r2SCAN on r2SCAN+rVV10 geometries gives a surface Hf atom (bonded to 5 O, and to 2 F of the adsorbate; 0.9 Å below the adsorbate-free surface's top heavy atom) beside intact adsorbed MoF6 on bare monoclinic HfO2(001) (coverage 0.95 per nm²) (remark: the surface is metastable, as it has a lower form; partly dissociated, with a bond stretched by over 18%; at best metastable, as a reacted form is lower; a bond of the surface opens) a Bader effective charge of hafnium in the ground state of 2.65 e and a q_Bader(Hf) with the core hole (hole charge included) of 2.81 e.
r2SCAN gives a Zn atom (bonded to 4 O; to 5 O without the defect; 3.59 Å from the defect) at an O vacancy holding two H (charge 0; as two H on metals; the missing O was bonded to 1 Ga and 3 Zn; nearest metals Ga at 1.7 Å, Zn at 2.2 Å, Zn at 2.4 Å, Zn at 2.5 Å and Zn at 3.3 Å) in amorphous gallium-zinc oxide (1:2 Ga:Zn) (remark: such values missed their lab check; a learned potential made the glass; includes a lasting rearrangement of the glass) a ⁶⁷Zn quadrupole coupling constant (C_Q) of -18.8 MHz and a quadrupolar asymmetry of 0.57.
TASK predicts that near-interface H interstitial in the o-HfO₂(100)/a-SiO₂ stack (distance to interface 1 = 1.9 Å, in a-SiO₂, CN(O) = 1 at q = +1, CN(Si) = 1 at q = -1) (remark: one site in one model; a metastable level in HSE06; the H stays a proton, with its electrons on the stack's own atoms; its depth differs with its charge; the same calculation in HSE06 missed its lab check) has a defect charge transition energy (0/-1) above the valence band edge of orthorhombic HfO₂ of 1.71 eV.
optB88-vdW//rev-vdW-DF2 predicts that CH₂CCH* → CH₂CC* + H* on η2-CuAl(001) (Al/Cu-terminated, axis convention b < c < a) (remark: not checked against measurements) has a reaction energy at infinite separation of the adsorbed species of 0.53 eV.